DFT results

AlYO3(110) surface (Pmc21, No. 26), 11.8 Å film by hybrid DFT (HSE06) => surface energy 1.46 J m-2
Sn3S4Se2 (R3, No. 146), 2D sheet, 1 layer by r2SCAN+D3(BJ) => heat of formation -0.47 eV per atom
GaZnMg (C2/m, No. 12), neutral Ar interstitial, 24-atom cell by r2SCAN+SOC => density of states within about 0.4 eV of the Fermi energy 0.290 states/eV per atom
Al4Ni2PtRu (P4/mmm, No. 123), substitutional Cu impurity at the Ni site (site 1 of 2), 1 in 8 by HISS => density of states within about 0.4 eV of the Fermi energy 0.248 states/eV per atom
AlRu4Ta3 (P4/mmm, No. 123) by DFT-PBEsol => stiffness matrix element C33 352.3 GPa, stiffness matrix element C44 96.91 GPa, ν_VRH 0.326, isotropic aggregate VP 5.376 km/s, aggregate shear-wave velocity VS 2.732 km/s, Debye temperature (elastic) 370.0 K
BiInK2Cl6 (R3, No. 146), neutral missing K atom (site 2 of 2), 30-atom cell by DFT-PBEsol (remark: doubtful: the moment doesn't fit the electron count, so bands are partly filled on this k-mesh) => net μ_spin per cell 0.556 μ_B, largest single-site spin moment (m_max) 0.162 μ_B
W5CrN6 (P3m1), neutral W vacancy (site 5 of 5), 48-atom cell by DFT (r2SCAN) => density of states within about 0.4 eV of the Fermi energy 0.508 states/eV per atom, spin polarisation near the Fermi level 5.05 %, largest single-site spin moment (m_max) 1.802 μ_B
Bi2Sr2O5 (Pnma, No. 62), substitutional Ti impurity at the Bi site (site 2 of 2), 1 in 8 by HSE03 => calculated E_LUMO − E_HOMO 1.417 eV, net μ_spin per cell 1 μ_B, largest single-site spin moment (m_max) 0.399 μ_B
CrNaSe2(11-20) surface (R3m, No. 160), 9.3 Å film by DFT (r2SCAN) => ionization potential 4.50 eV
NiRhRu4(11-20) surface (P3m1, No. 156), 8.0 Å film by hybrid DFT (HSE06) => calculated VBM–CBM gap 0.00 eV
PtSnSSe3 (Cm, No. 8), 2D sheet, 1 layer by HSE06+D3 => average nearest-neighbour interatomic distance 2.478 Å, vertical distance between the top and bottom atoms 2.876 Å, lattice parameter a 3.707 Å, cell parameter along the b axis 6.398 Å
Ag3Au2La4(11-20) surface (P-3m1, No. 164), 10.2 Å film by DFT-PBEsol => density of states within about 0.2 eV of the Fermi energy 0.991 states/eV per atom
AgScGe (P-6m2, No. 187), substitutional Ga impurity at the Ge site, 1 in 12 by HSE12s => density of states within about 0.4 eV of the Fermi energy 0.199 states/eV per atom
IrMoRe2Ta4 (Pmmm, No. 47) by TPSS (remark: doubtful: it includes the strain energy of another functional's geometry) => energy of mixing ΔE_mix (reference states: Ta4Mo3Ir and Ta4Re3Ir, both in space group Pmmm) -17.90 meV per atom
Cd2Hg2SSe3 (Amm2) by PBEsol+D3(BJ) (remark: doubtful: it includes the strain energy of another functional's geometry) => heat of formation -0.31 eV per atom
BiSnInMg(110) surface (P4mm, No. 99), 9.7 Å film by hybrid DFT (HSE06) (remark: doubtful: it includes the strain energy of another functional's geometry) => surface energy 0.35 J m-2
IrFe3Sc2 (P63/mmc, No. 194), substitutional Cr impurity at the Fe site, 1 in 18 by DFT (r2SCAN) (remark: doubtful) => density of states within about 0.4 eV of the Fermi energy 0.866 states/eV per atom, spin polarisation near the Fermi level -2.71 %, net μ_spin per cell 3.57 μ_B, largest single-site spin moment (m_max) 2.722 μ_B
Zr2ZnSi (Amm2), (010) surface, 7.6 Å film by vdW-DF3-opt2 => work function φ 4.05 eV
MoW3Se4Te4 (P-6m2, No. 187), substitutional Sb impurity at the Mo site, 1 in 4 by SevenNet-l3i5 (machine-learned potential) (remark: doubtful: it includes the strain energy of another functional's geometry) => substitutional energy 2.82 eV
ZnIr5Nb4 (P4/mmm, No. 123) by DFT-PBEsol => bulk modulus B0 268 GPa
B11 AuTi, substitutional Na impurity at the Ti site, 12.5% Na by DFT (r2SCAN) => density of states within about 0.4 eV of the Fermi energy 0.801 states/eV per atom
Sc4P3Te (P63/mmc, No. 194), neutral Te interstitial, 48-atom cell by LAK => density of states within about 0.4 eV of the Fermi energy 0.290 states/eV per atom
TlHgYMg(110) surface (F-43m, No. 216), 10.2 Å film by hybrid DFT (HSE06) (remark: doubtful: it includes the strain energy of another functional's geometry) => surface energy 0.77 J m-2
NbTa3Sc4O16 (C2, No. 5) by hybrid DFT (HSE06) => median optical transition energy E_med 9.203 eV
zinc-blende GaN (F-43m), Se substituting for Ga, 1 in 16 by DFT (LDA) => net μ_spin per cell 1 μ_B, largest single-site spin moment (m_max) 0.444 μ_B
Pb2STe (Pmc21, No. 26), substitutional Bi impurity at the Pb site (6-fold site), 1 in 16 by DFT (r2SCAN) => lattice parameter a 4.403 Å, cell parameter along the b axis 7.285 Å, cell length c 8.249 Å, average distance from the dopant site to its 6 nearest neighbors 3.227 Å, volumetric strain based on volume per atom 0.579 %
Pt2Cu3 (P42/m), Au substituting for Pt, 1 in 12 by OFR2 (remark: doubtful: it includes the strain energy of another functional's geometry) => substitutional energy 0.15 eV
L12 TaRh3 (Pm-3m), Cd substituting for Rh, 1 in 24 by DFT (r2SCAN) => density of states within about 0.4 eV of the Fermi energy 0.559 states/eV per atom
PbSnCdBeAs4 (C2, No. 5) by DFT (r2SCAN) => lattice parameter a 8.302 Å, cell parameter along the b axis 12.00 Å, cell length c 5.871 Å, density 5.997 g cm⁻³, average nearest-neighbour interatomic distance 2.434 Å, average bond length from Sn to its 4 closest atoms 2.651 Å
Zn4NbTi (F-43m, No. 216), neutral Ti antisite on the Zn site, 24-atom cell, from the pure elements by DFT-PBEsol => defect formation energy 0.50 eV
Ge2Si (Cm, No. 8), neutral Ge antisite on the Si site (site 1 of 4), 72-atom cell by revM06 => calculated maximum gap around the Fermi energy 2.070 eV, calculated E_LUMO − E_HOMO 2.070 eV
Ba2MgMoO6 (Fm-3m) by hybrid DFT (HSE06) => isotropic aggregate VP 6.248 km/s, aggregate shear-wave velocity VS 3.610 km/s, Debye temperature (elastic) 505.3 K